## Y5S6 [C2/m], neutral Y vacancy (site 3 of 3), 33-atom cell, S-rich
HSE results
remark: doubtful: it includes the strain energy of another functional's geometry
E_f: -3.10 eV

## Fe2CoPt [I-4m2], neutral Co antisite on the Pt site, 36 atoms per supercell, pure elements as reference
N12 results
remark: doubtful: it includes the strain energy of another functional's geometry
E_f: 0.88 eV

## Co2PtCu5 [Cmmm], neutral Pt-on-Co antisite (next to 2 Co, 8 Cu and 2 Pt), 32-atom cell, from the pure elements
MACE-MPA-0 (machine-learned potential) results
E_f: -0.64 eV

## HfNi6Si4 [P-6m2], neutral interstitial H, 33 atoms per supercell, pure elements as reference
r²SCAN results
E_f: 0.73 eV

## AlB6N7 [C2], neutral vacancy on the N sublattice (site 3 of 4), 56 atoms per supercell, pure elements as reference
PET-OMat-S+D3(BJ) (machine-learned potential) results
E_f: 5.49 eV

## TiPtSTe3 [P3m1], neutral vacancy on the S sublattice, 24 atoms per supercell, pure elements as reference
r2SCAN+rVV10 results
remark: doubtful: it includes the strain energy of another functional's geometry
E_f: 2.69 eV

## Sr3NbFe2O9 [P-3m1], neutral O self-interstitial, 45 atoms per supercell, pure elements as reference
r²SCAN results
E_f: 1.46 eV

## Pt5NiGe4 [Amm2], neutral vacancy on the Pt sublattice (site 3 of 3), 30 atoms per supercell, pure elements as reference
r2SCAN+SOC results
remark: doubtful: it includes the strain energy of another functional's geometry
E_f: 1.00 eV

## TiW2Mo4Al [R-3m], neutral Al antisite on the Ti site, 32 atoms per supercell, pure elements as reference
r²SCAN results
E_f: 0.65 eV

## Hg3Zn2SeTe4 [Imm2], neutral Hg vacancy (site 3 of 3), 30-atom cell, from the pure elements
r2SCAN+D3(BJ) results
E_f: 1.62 eV

## SrCuF4 [I4/mcm], neutral vacancy on the Sr sublattice, 24 atoms per supercell, pure elements as reference
r2SCAN+rVV10 results
E_f: 12.19 eV

## ordered ZnS0.5Te0.5 [Cm], neutral S antisite on the Zn site (site 2 of 6), 36 atoms per supercell, pure elements as reference
HSE results
E_f: 3.18 eV

## MoSi5C6 [P3m1], neutral vacancy on the Si sublattice (site 1 of 5), 48 atoms per supercell, pure elements as reference
GGA-PBEsol results
E_f: 7.11 eV

## Mn2CuAs2O8 [P-1], neutral O vacancy (site 2 of 4), 26-atom cell, from the pure elements
vdW-DF2 results
remark: doubtful: it includes the strain energy of another functional's geometry
E_f: 1.73 eV

## Li4RuH6 [R-3c], neutral Li vacancy (6-fold site), 44-atom cell, from the pure elements
MACE-MPA-0 (machine-learned potential) results
E_f: 1.66 eV

## Mg6InGa5 [C2/m], neutral Ga self-interstitial, 24 atoms per supercell, pure elements as reference
GGA-PBEsol results
E_f: 0.88 eV

## Al2SSe2 [Imm2], neutral S self-interstitial, 45 atoms per supercell, pure elements as reference
MS-B86bl results
remark: doubtful: it includes the strain energy of another functional's geometry
E_f: 1.19 eV

## YGa3Al2 [P-3m1], neutral vacancy on the Ga sublattice (14-fold site), 36 atoms per supercell, pure elements as reference
r2SCAN+D3(BJ)-ATM results
remark: doubtful: it includes the strain energy of another functional's geometry
E_f: 0.88 eV

## Ca9Bi3N2 [P-3m1], neutral interstitial C, 28 atoms per supercell, pure elements as reference
r2SCAN+SOC results
remark: doubtful: it includes the strain energy of another functional's geometry
E_f: -1.11 eV

## AuCu3-type UPb3, neutral vacancy on the U sublattice, 32-atom supercell, U-rich conditions
HSE results
remark: not the ground state; doubtful: it includes the strain energy of another functional's geometry
E_f: 2.67 eV

## NaBi2TaO6 [R3], neutral Ta vacancy, 40-atom cell, from the pure elements
HSE results
remark: doubtful: it includes the strain energy of another functional's geometry
E_f: 13.99 eV

## HfPdZn4 [P4/mmm], neutral Pd antisite on the Zn site (8-fold site), 24 atoms per supercell, pure elements as reference
WC results
remark: doubtful: it includes the strain energy of another functional's geometry
E_f: -0.43 eV

## Ga3B3NAs5 [P2], neutral vacancy on the B sublattice (next to 4 As), 24 atoms per supercell, pure elements as reference
DFT-LDA results
remark: doubtful: it includes the strain energy of another functional's geometry
E_f: -0.10 eV

## TiSn2PtSe8 [P2/m], neutral Se antisite on the Sn site (site 2 of 2), 24 atoms per supercell, pure elements as reference
r2SCAN+rVV10 results
E_f: 1.67 eV

## Sc3In2Al3N8 [P3m1], neutral N vacancy (next to 3 Al and 1 In), 48-atom cell, from the pure elements
r2SCAN+rVV10 results
E_f: 4.44 eV

## FeCoGaSi [F-43m], neutral vacancy on the Ga sublattice, 32 atoms per supercell, pure elements as reference
MS1 results
remark: doubtful: it includes the strain energy of another functional's geometry
E_f: 0.38 eV

## Ca2NbNi3As4 [P-4m2], neutral Ni vacancy (4-fold site), 30-atom cell, from the pure elements
SevenNet-l3i5 (machine-learned potential) results
E_f: 1.00 eV

## In2Al6P5As3 [P3m1], neutral In antisite on the P site (site 5 of 5), 48 atoms per supercell, pure elements as reference
DFT-LDA results
remark: doubtful: it includes the strain energy of another functional's geometry
E_f: 3.59 eV

## Au4In2Sb [P21/m], neutral In self-interstitial, 28 atoms per supercell, pure elements as reference
DFT-LDA results
remark: doubtful: it includes the strain energy of another functional's geometry
E_f: 0.06 eV

## Y8SiSe3S4 [R-3m], neutral S vacancy (site 1 of 2), 32-atom cell, from the pure elements
r²SCAN results
E_f: 4.60 eV

## Ba2Au3Sn4As [P-4m2], neutral vacancy on the Sn sublattice (site 2 of 3), 30 atoms per supercell, pure elements as reference
SG4 results
remark: doubtful: it includes the strain energy of another functional's geometry
E_f: 1.59 eV

## TaVMn2Ir2Al2 [P-4m2], neutral Ir antisite on the vanadium site, 32 atoms per supercell, pure elements as reference
MS-PBEl results
remark: doubtful: it includes the strain energy of another functional's geometry
E_f: 1.99 eV